Calculations on the reaction C4H10O3P* + H2O → BuPO3H2 + OH* at a full inhibitor layer of butylphosphonic acid (bound by BuPO3H2 + OH* → PC4H10O3* + H2O; 3.4 per nm²) on amorphous MoO3 with 4.1 OH per nm² (a model of molybdenum's native oxide) (1.46 nm² cell, gas at 10 Pa) with transition-state theory on optB88-vdW//r²SCAN+rVV10 (remark: r2SCAN+rVV10 missed its lab check on layers' densities and losses; from a constrained structure, not a true saddle; one patch of a glass that a learned potential made; with estimated vibrations) yield a Arrhenius activation energy of the reaction from the adsorbed state (250 °C) of 1.33 eV, a log10 of the rate constant of the reaction from the adsorbed state in s⁻¹ (250 °C) of 1.3 and a log10 of the reaction probability per collision (250 °C) of -10.6.
Calculations on the reaction Ru(acac)2(CO)2 → Ru(acac)(CO)2* + acac* (Ru(acac)2(CO)2 = bis(acetylacetonato)dicarbonylruthenium) on hydroxylated (1̄11) surface of monoclinic ZrO₂, with 4.5 bridging OH groups per nm² (1.33 nm² cell, gas at 10 Pa) with transition-state theory on rev-vdW-DF2//r²SCAN+rVV10 (remark: this method missed its lab check on sticking probabilities; a higher saddle may lie on the way; crowded by its periodic images; includes a rearrangement of the surface; the adsorbed molecule has a nearly broken bond) yield a Arrhenius activation energy of the reaction from the adsorbed state (250 °C) of 1.35 eV, a log10 of the rate constant of the reaction from the adsorbed state in s⁻¹ (250 °C) of 1.0 and a log10 of the forward rate per site in s⁻¹, ignoring the reverse reaction (250 °C) of -1.3.
With transition-state theory on ωB97M-V//r²SCAN+rVV10, we obtain for the reaction MoOF3* + H2 → MoHOF2* + HF on amorphous WO3 with 4.1 OH per nm² (a model of tungsten's native oxide), carrying the product of O-H* + MoOF4 → O-MoOF3* + HF (1.46 nm² cell, gas at 10 Pa) (remark: not checked against measurements; one patch of a glass that a learned potential made; the precursor's own reaction is doubtful) a Arrhenius activation energy of the reaction from the adsorbed state (250 °C) of 1.52 eV, a log10 of the rate constant of the reaction from the adsorbed state in s⁻¹ (250 °C) of -4.4, a log10 of the reverse rate constant in s⁻¹ (250 °C) of 8.8, a Arrhenius activation energy of desorption of the gaseous product (250 °C) of 0.27 eV, a log10 of the rate constant of desorption of the gaseous product in s⁻¹ (250 °C) of 12.6 and a log10 of the reaction probability per collision (250 °C) of -17.6.
Calculations on the reaction MoO2Cl2 → MoO2Cl* + Cl* on bare β-Mo2N(001) (1.44 nm² cell, gas at 10 Pa) with transition-state theory on optB88-vdW//r²SCAN+rVV10 (remark: r2SCAN+rVV10 missed its lab check on sticking probabilities; its electronic state is in doubt; r2SCAN+rVV10's magnetism here may be an artefact; the slab has a lower form) yield a Arrhenius activation energy of the reaction from the adsorbed state (250 °C) of 0.37 eV, a log10 of the rate constant of the reaction from the adsorbed state in s⁻¹ (250 °C) of 9.5, a log10 of the reverse rate constant in s⁻¹ (250 °C) of 11.9 and a log10 of the forward rate per site in s⁻¹, ignoring the reverse reaction (250 °C) of 4.2.